First-principles data

| Compound | Symmetry | Case | Theory | Calculated bandgap energy [eV] |
|---|---|---|---|---|
| rhombohedral Zn2GaIn3O8 | R-3m, #166 | +2.4% (0001) biaxial strain | HSE06@PBE | 2.76 |
| Ga2TeSe | - | two-dimensional structure, uniaxially strained by +1% along a shortest lattice vector | HSE06@PBE | 1.79 |